Calculated properties

Calculations on the recoil ejection of ZnF from the surface of fluorine-modified wurtzite ZnO(10-10) (formerly bare, O substituted by 2 F, 0.7 per nm²) (collective outward surface-normal recoil of 8.314 eV on ZnF with its co-shared ligands, 2 Zn-O, 1 Zn-F and 1 F-Zn substrate bonds, Zn 1.36 Å below the highest atom, 1.34 nm² cell, 0 K, one trajectory) with r²SCAN molecular dynamics yield a largest substrate-atom displacement u_max at the instant the emitted ZnF gets clear of 0.82 Å. Calculations on a Mn-for-Zr substitution in baddeleyite (zirconium(IV) oxide) (-1 charge state, S = 2, near-C1 symmetry) with HSE06 yield a total spin population on the Mn atoms of 3.85 electrons, a total spin population on the O atoms of 0.11 electrons and a total spin population on the Zr atoms of 0.04 electrons. Calculations on an O vacancy near the interface of nitrided SiO2 on the polar faces of 4H-SiC (5.4 Å into the amorphous SiO2 from interface 2, the C face, (000-1), of 4H-SiC against nitrided SiO2, at a site bonded to 2 Si) with TASK (remark: one site in one model; the carrier is trapped on other atoms nearby; its rebonding leaves an atom further out short of a bond; the same calculation in HSE06 missed its lab check) yield a (+1/0) charge transition level above the VBM of 4H-SiC of 1.36 eV. With RPBE//rev-vdW-DF2, we obtain for the reaction Ru(CH2CHCHCH2)(PhEt)* → Ru(cyclo[C(CH2CH2)CHCHCHCHCH])(CH2CHCHCH2)* + H* on Ru(10-15) precovered with 1.2 PhEt per nm² (1.69 nm² cell, PhEt: ethylbenzene) (remark: the barrier may be too high, as the path starts above the reactants' lowest state; it binds differently on the clean surface) an E_TS(covered) − E_TS(clean), both relative to the gas phase of 0.61 eV. With HSE06 ΔSCF on r²SCAN geometries, we obtain for the nearest metal to an H on metal at an O vacancy holding two H (charge +2) in amorphous In-Ga-Zn oxide (In:Ga:Zn = 1:4:1) (remark: not checked against measurements; a learned potential made the glass; some sites include a lasting rearrangement of the glass) a Ga 2p XPS BE shift variability between sites where the probed atom is Ga (1 SD, n = 7) of 0.29 eV. Calculations on TeF3(OH) + HF = TeF4(H2O) (aqueous) with DLPNO-CCSD(T)/CBS//B3LYP-D4 plus ωB97M-V/SMD solvation with no outer waters (remark: not checked against measurements, and ωB97M-V/SMD's mean absolute error on binding constants is 9.3 log units) yield a logarithm of the equilibrium constant (log_10 K) at 25 °C of -0.9. Calculations on the etch step (*N)SiF3 + HF(g) → *NH + SiF4(g) (HF breaking the last Si-N back bond; once the site has reacted with 2 HF) on amorphous Si3N4 surface terminated with 4.3 NH2 and 4.3 NH per nm² (Si site, reactant r(Si-F) = 1.58, 1.58, 1.58 Å and r(Si-N) = 1.67 Å, rupture of the 1.67 Å bond, A_cell = 1.16 nm²) with transition-state theory on HSE06-D3(BJ)//r²SCAN+rVV10 (remark: r2SCAN+rVV10 missed its lab check on barriers; a higher saddle may lie on the way; its edge-sharing tetrahedra may be unusually reactive; one patch of a glass that a learned potential made; one site of one small amorphous model; the surface is metastable, as it has a lower form) yield a log10 of the reaction rate per free site in s⁻¹ from the gas phase at 1 Torr and 250 °C of -3.8, a log10 of the reaction rate per free site in s⁻¹ from the gas phase at 1 Torr and 600 °C of -1.3, a common logarithm of the rate coefficient in s⁻¹ for crossing the barrier from the adsorbed state at 25 °C of -10.8, a common logarithm of the rate coefficient in s⁻¹ for crossing the barrier from the adsorbed state at 250 °C of -0.7 and a common logarithm of the rate coefficient in s⁻¹ for crossing the barrier from the adsorbed state at 600 °C of 4.6. Calculations on Ca on Ga's site next to Ca on Ga's site in wurtzite GaN [P63mc] (charge -1, spin 1/2, about Cs symmetry, nucleus: Ga with 4 N at 1.93 to 1.95 Å, 4.66 Å from the atom with the most spin, mean of 2 alike) with DD-PBE0 on HSE06 geometries yield a C_Q(⁶⁹Ga) of -3.99 MHz and an integrated spin magnetization in the atom's Voronoi volume of 0.003 electrons. With PW6B95-D3(BJ)//ωB97X-D3(BJ), we obtain for the gas-phase conversion of GaClF2 to GaCl2F via protonolysis by HCl with release of HF (remark: the same calculation in ωB97M-V missed its lab check on activation energies) a ΔH‡(298 K) relative to separated reactants on the singlet surface of -29.2 kJ/mol. With r2SCAN, we obtain for the Si_2Ge≡Ge• dangling bond with added Cl, near the SiO2/relaxed Si0.5Ge0.5(001) interface (at a depth of 1.4 Å in the Si0.5Ge0.5 from interface 1) (remark: one site in one model; the site was built around H, so may be tight; a lower structure may be missing; not checked against measurements) a passivation energy ΔE_pass w.r.t. molecular Cl2 at E_F − E_VBM = E_g/2 in Si0.5Ge0.5 (< 0 if exothermic) of -1.67 eV and a passivation energy E_pass (HCl in, 1/2 H2 out, negative = exothermic) at midgap Fermi level of Si0.5Ge0.5 of -0.70 eV. Calculations on an F atom (bonded to C, and to Hf of the surface) of intact adsorbed CF2 on a-HfO2 with OH coverage of 6.7 nm⁻² (surface coverage 0.84 nm⁻²) with PBEsol ΔSCF on r²SCAN+rVV10 geometries (remark: not checked against measurements; one small patch, and a learned potential made the glass; partly dissociated, with a bond stretched by over 18%; at best metastable, as a reacted form is lower; a bond of the surface opens) yield a F 1s BE shift (reference: F attached to C in CF2 vapor) of -5.78 eV. Calculations on the etch step (*Si)2(*SiH)SiH + H(g) → (*Si)(*SiH)SiH2 + *Si• (H• breaking the Si-Si back bond; biaxially strained by -2%) on Si(100)-(2×1):H with one H per dimer atom (cell area 1.14 nm²) with r²SCAN+rVV10 (remark: not checked against measurements) yield a ΔE (separated reactants → product) of -0.97 eV. With r²SCAN on r²SCAN+rVV10 geometries, we obtain for a Ta atom (bonded to 5 F, and to Ir of the surface) of intact adsorbed TaF5 on bare Ir(111) (coverage 0.98 per nm²) a net Bader charge of the tantalum atom in the ground state of 2.95 e, a final-state partial charge on Ta from Bader analysis, including the charge of the core hole of 2.64 e and a Bader electron gain ΔN of the adsorbate in response to core ionization (overestimates the transferred charge) of 1.00. With PBEsol on HSE06 geometries, we obtain for a La-for-Zr substitution in zircon (ZrSiO4) (spin-1/2 center with charge 0 and roughly C1 symmetry) (remark: the defect's images may have set the spin's place) a total spin population on the La atoms of 0.01 electrons, a total spin population on the O atoms of 1.02 electrons, a total spin population on the Si atoms of -0.01 electrons and a total spin population on the Zr atoms of -0.02 electrons. With ωB97X-D3(BJ), we obtain for gaseous Fe(iPr-amd)2⁺ (sextet, cation of: bis(N,N'-diisopropylacetamidinato)iron) a Fe(center)–N(ligand) distance of 1.966 Å, a smallest N–Fe–N bond angle of 68 ° and a maximum bond angle θ(N-Fe-N) of 134 °. With RPBE//rev-vdW-DF2, we obtain for the reaction Zr(CH3O)(MeCp)* → Zr(CH3O)* + (MeCp)* on Al-terminated D023-ZrAl3(110) (remark: this method puts whole depositions too far uphill) a ΔE_r (each adsorbed species calculated separately) of 1.01 eV.